We ran HISS on oxygen vacancy near the a-ZrO₂/a-Al₂O₃ interface (site in the amorphous ZrO₂ film, 3.1 Å off interface 2, CN = 2 (Zr)) (remark: one site in one model; shallow levels aren't counted; a lower structure may be missing) and found that its most stable defect charge state with the Fermi energy at the amorphous ZrO₂ valence-band edge is 2 e and its q(E_F = E_CBM), a-ZrO₂ is 0.00 e.